Q: What does r²SCAN+U give for Fr₂NaNpCl₆ (space group Fm-3m)?
A: The shortest Np–Cl bond length is 2.74 Å, the shortest Na–Cl bond length is 2.76 Å and the shortest Fr–Cl bond length is 3.89 Å.

Task: estimate the r2SCAN result for Y₂NiZn₇ (space group P-4m2).
Answer: minimum Zn–Zn interatomic distance 2.43 Å, shortest Ni–Zn bond length 2.44 Å and shortest Y–Zn bond length 3.10 Å

Task: estimate the r2SCAN result for gadolinium niobate (space group I4₁/a).
Answer: shortest Nb–O bond length 1.87 Å and shortest Gd–O bond length 2.38 Å

Q: What does r2SCAN give for CaYCuSe₃ (space group Cmcm)?
A: The shortest Cu–Se bond length is 2.43 Å, the shortest Y–Se bond length is 2.85 Å and the shortest Ca–Se bond length is 2.99 Å.

Task: estimate the r²SCAN+rVV10 result for AgTe₂Cl (space group P2₁/c).
Answer: shortest Ag–Cl bond length 2.58 Å and minimum Te–Te interatomic distance 2.76 Å

Q: What does r²SCAN+rVV10 give for Hg₃SiS₂F₆ (space group P-3m1)?
A: The shortest Si–F bond length is 1.70 Å and the shortest Hg–S bond length is 2.36 Å.

Task: estimate the r²SCAN+rVV10 result for Tl₃LaPr₂Te₆ (space group C2/m).
Answer: shortest Pr–Te bond length 3.20 Å, shortest La–Te bond length 3.22 Å and shortest Tl–Te bond length 3.44 Å

Q: What does r2SCAN give for Ca₃Y₃ScS₈ (space group R-3m)?
A: The shortest Sc–S bond length is 2.64 Å, the shortest Y–S bond length is 2.75 Å and the shortest Ca–S bond length is 2.80 Å.

Task: estimate the r²SCAN+rVV10 result for Zn₂GeBr₆ (space group C2/c).
Answer: shortest Zn–Br bond length 2.36 Å and shortest Ge–Br bond length 2.59 Å

Q: What does r2SCAN give for ZnAl5 (space group P4/mmm)?
A: The shortest Zn–Al bond length is 2.77 Å and the minimum Al–Al interatomic distance is 2.81 Å.

Task: estimate the r2SCAN result for ScWIr6 (space group P4/mmm).
Answer: minimum Ir–Ir interatomic distance 2.68 Å, shortest W–Ir bond length 2.71 Å and shortest Sc–Ir bond length 2.75 Å

Task: estimate the r2SCAN result for La₂CdO₄ (space group C2/m).
Answer: shortest Cd–O bond length 2.06 Å and shortest La–O bond length 2.37 Å

Task: estimate the r²SCAN+rVV10 result for AlGeTe₃ (space group Cmc2₁).
Answer: shortest Al–Te bond length 2.61 Å and shortest Ge–Te bond length 2.83 Å

Q: What does r2SCAN give for Y₂Pt₄ZnSn₃ (space group P-4m2)?
A: The shortest Pt–Sn bond length is 2.55 Å, the shortest Pt–Zn bond length is 2.63 Å and the shortest Y–Pt bond length is 3.25 Å.

Q: What does r2SCAN give for K3Be2PaO6 (space group P-3m1)?
A: The shortest Be–O bond length is 1.54 Å, the shortest Pa–O bond length is 2.19 Å and the shortest K–O bond length is 2.75 Å.

Q: What does r²SCAN+rVV10 give for Tl₅InO₄ (space group C2/m)?
A: The shortest In–O bond length is 2.18 Å and the shortest Tl–O bond length is 2.44 Å.

Task: estimate the r²SCAN+rVV10 result for Rb₃LiPa₃S₈ (space group R-3m).
Answer: shortest Pa–S bond length 2.72 Å, shortest Li–S bond length 2.82 Å and shortest Rb–S bond length 3.28 Å

Task: estimate the r2SCAN result for Mn₂Bi₃ (space group R-3c).
Answer: shortest Mn–Bi bond length 2.80 Å

Q: What does r2SCAN give for MgMnB4 (space group Cmmm)?
A: The minimum B–B interatomic distance is 1.71 Å, the shortest Mn–B bond length is 2.16 Å and the shortest Mg–B bond length is 2.50 Å.

Q: What does r2SCAN give for BaRh₄As₁₂ (space group Im-3)?
A: The shortest Rh–As bond length is 2.49 Å and the shortest Ba–As bond length is 3.31 Å.

Task: estimate the r2SCAN result for Ti₂Ni₂Ag (space group P4/mbm).
Answer: shortest Ti–Ni bond length 2.50 Å and shortest Ni–Ag bond length 2.73 Å

Q: What does r2SCAN give for Na₂Cu₂(P₂O₇)F₂ (space group C2/c)?
A: The shortest P–O bond length is 1.49 Å, the shortest Cu–F bond length is 1.88 Å and the shortest Na–F bond length is 2.25 Å.

Q: What does r²SCAN+rVV10 give for Sr5CaSb4 (space group C2/m)?
A: The shortest Sr–Sb bond length is 3.25 Å and the shortest Ca–Sb bond length is 3.31 Å.

Q: What does r2SCAN give for Sc₄Ni₅Al (space group P4/mmm)?
A: The shortest Ni–Al bond length is 2.55 Å and the shortest Sc–Ni bond length is 2.68 Å.

Task: estimate the r2SCAN result for SrAgBiF6 (space group P42nm).
Answer: shortest Bi–F bond length 2.25 Å, shortest Ag–F bond length 2.38 Å and shortest Sr–F bond length 2.40 Å

Task: estimate the r2SCAN result for TiNi2In5 (space group I4/mmm).
Answer: shortest Ni–In bond length 2.63 Å and shortest Ti–In bond length 3.03 Å

Q: What does r2SCAN give for LiPSeS2 (space group C2/m)?
A: The shortest P–S bond length is 1.98 Å, the shortest P–Se bond length is 2.30 Å and the shortest Li–S bond length is 2.57 Å.

Q: What does r²SCAN+rVV10 give for C₃₂H₃₀Cl₂N₆Pd (space group C2)?
A: The shortest H–C bond length is 1.08 Å, the minimum N–N interatomic distance is 1.31 Å, the shortest N–C bond length is 1.36 Å, the minimum C–C interatomic distance is 1.39 Å, the shortest Pd–C bond length is 1.97 Å and the shortest Pd–Cl bond length is 2.38 Å.

Task: estimate the r2SCAN result for Zr₆TiSb₂ (space group P-62m).
Answer: shortest Zr–Ti bond length 2.71 Å and shortest Zr–Sb bond length 2.98 Å

Q: What does r2SCAN give for CaMg₄Ge₂ (space group P4₂/mnm)?
A: The shortest Mg–Ge bond length is 2.76 Å and the shortest Ca–Ge bond length is 3.28 Å.

Task: estimate the r2SCAN result for HfNbGaC (space group P-3m1).
Answer: shortest Nb–C bond length 2.20 Å, shortest Hf–C bond length 2.25 Å and shortest Nb–Ga bond length 2.85 Å

Task: estimate the r²SCAN+rVV10 result for K3La2DyTe6 (space group C2/m).
Answer: shortest Dy–Te bond length 3.11 Å, shortest La–Te bond length 3.23 Å and shortest K–Te bond length 3.48 Å